First-principles data

Task: estimate the DFT (r2SCAN) result for LaSc5Zn6 (Immm).
Answer: total magnetic moment per atom 0.07 Bohr magnetons per atom

Task: estimate the DFT (r2SCAN) result for the 193Ir Mössbauer spectrum of CoNi2Ir (Pmm2).
Answer: isomer shift (IS) at the Ir site relative to Ir metal 0.92 mm/s

Q: What does DFT (r2SCAN) give for yttrium palladium platinum silicide (Y2PdPt3Si4) (No. 115)?
A: The Im ε_inter at ħω = 0.5 eV is 53, the Im ε_inter at ħω = 0.75 eV is 28, the Im ε_inter at ħω = 1 eV is 23, the Im ε_inter at ħω = 1.25 eV is 24, the Im ε_inter at ħω = 1.5 eV is 17 and the Im ε_inter at ħω = 2 eV is 9.6.

Task: estimate the hybrid DFT (HSE06) result for RaTi(BO3)2 (No. 166).
Answer: theoretical smallest direct gap 3.88 eV, theoretical band gap in the presence of spin-orbit coupling 3.88 eV and theoretical smallest direct gap including spin–orbit coupling (SOC) 3.88 eV

Q: What does DFT (r2SCAN) give for intermetallic La2AuAl (No. 11)?
A: The N(E_F) including spin-orbit coupling is 0.68 per eV per atom.

Task: estimate the DFT (r2SCAN) result for zinc silicide (ZnSi23) (No. 223).
Answer: average Bader volume of Zn 19.0 Å3 and average Bader volume of Si 21.3 Å3

Q: What does r²SCAN+rVV10 shifted to the HSE06 gap give for TlAgTiBr6 (P312)?
A: The refractive index in the long-wavelength limit is 2.30, the electronic contribution to the dielectric constant is 5.29, the refractive index at 589 nm is 2.46, the Δn (long-wavelength limit) is 0.057, the birefringence (λ = 589 nm) is 0.110 and the direct absorption edge (α = 1 μm⁻¹) is 1.85 eV.

Q: What does DFT (r2SCAN) give for hafnium aluminum silicide (Hf2AlSi) (No. 38)?
A: The unscreened Drude plasma energy is 4.24 eV, the minimum unscreened ħω_p over polarizations is 3.68 eV, the energy of the lowest-lying plasmon is 17.81 eV, the solar absorptance α_s (opaque) is 49 %, the luminous transmittance T_lum for a 10 nm thin film is 26 % and the energy width ΔE of the hyperbolic window is 0.00 eV.